First-principles data

* Ni2CoIn2 (P-3m1): r²SCAN density of states N(E) averaged over approximately E_F ± 0.4 eV 0.599 states/eV per atom, spin polarisation in the vicinity of the Fermi level -30.85 %, maximum local spin moment 2.103 μ_B
* Sn₃TeSe₃ (P2₁/m), (001) slab, 11.6 Å film: PBEsol E_vac − E_F 4.6 eV
* Sc₂SbTe (P4/mmm), (110) slab, 14.5 Å film: PBEsol surface energy γ 0.5 J m-2
* VSnS3Te (P3m1), neutral S-on-Sn antisite, 24-atom cell, from the pure elements: r²SCAN+D3(BJ) E_f 3.2 eV
* Cu₂PtRh (R3m), (112̄0) slab, 5.3 Å film: SOGGA density of states N(E) averaged over approximately E_F ± 0.2 eV 1.254 states/eV per atom
* Sn₂Ag₄Ba₃ (C2/m): r²SCAN density of states N(E) averaged over approximately E_F ± 0.2 eV 0.525 states/eV per atom, G_VRH 12.04 GPa, Young's modulus E in the Hill approximation 32.63 GPa, ν_H 0.355, longitudinal sound speed in the polycrystalline material 2.942 km s⁻¹, transverse sound velocity v_t of the polycrystalline aggregate 1.393 km s⁻¹
* Al₅Ni₂Ta (I4/mmm), (100) slab, 7.9 Å film: r²SCAN density of states N(E) averaged over approximately E_F ± 0.2 eV 0.337 states/eV per atom
* SnPtSe4 (C2/m), Bi substituting for Se (next to 2 Pt and 1 Sn), 1 in 24: LDA calculated widest DOS gap near the Fermi level E_F 0.296 eV, calculated ε(lowest unoccupied) − ε(highest occupied) 0.000 eV
* In2Al5As6Sb (Cm), Pb substituting for Al (site 1 of 5), 1 in 10: r²SCAN substitution energy E_sub 1.8 eV
* FeTi₅N₆ (C2/m): r²SCAN (remark: not the ground state) density of states N(E) averaged over approximately E_F ± 0.4 eV 0.386 states/eV per atom, spin polarisation in the vicinity of the Fermi level -11.38 %, maximum local spin moment 3.402 μ_B
* MgZnMo2N4 (P-3m1), P substituting for N (next to 3 Mg and 3 Mo), 1 in 16: RS-DDH calculated widest DOS gap near the Fermi level E_F 0.963 eV, calculated ε(lowest unoccupied) − ε(highest occupied) 0.963 eV
* In₄Ni₂Sc₃ (P6̄), Ga substituting for In (11-fold site), 1 in 12: HSE06 density of states N(E) averaged over approximately E_F ± 0.4 eV 0.272 states/eV per atom